Calculated properties

We ran PBE+D3(BJ) on HfTiCl₈ [P2, monoclinic] (+3% uniaxial strain parallel to [001]) (remark: without LO-TO splitting) and found that its highest Γ-point phonon frequency is 440 cm-1.